Simulation summary

When W_Ga near the interface of an a-SiO2 layer on a-InGaZnO4 (model #2) (4.0 Å into the amorphous InGaZnO4 from interface 1) is calculated with r²SCAN (remark: one site in one model; shallow levels aren't counted; includes a wider rearrangement of the stack), the stable charge state q for any EF in the a-InGaZnO4 gap is 3 e. When near-interfacial V_O defect with one H atom added, a-Al2O3 on a-InGaZnO4 (2.5 Å into the amorphous InGaZnO4 from interface 2) is calculated with r²SCAN (remark: one site in one model; shallow levels aren't counted; the passivant doesn't stay bonded at the defect; includes a wider rearrangement of the stack; its depth differs with its charge), the stable charge state q for any EF in the a-InGaZnO4 gap is 3 e. When an O vacancy near the interface of amorphous HfO2 on amorphous InGaZnO4 (0.7 Å into the amorphous HfO2 from interface 2, at a site bonded to 2 Hf + 1 Zn) is calculated with r²SCAN (remark: one site in one model; shallow levels aren't counted; a lower structure may be missing), the stable charge state q for any EF in the a-InGaZnO4 gap is 2 e.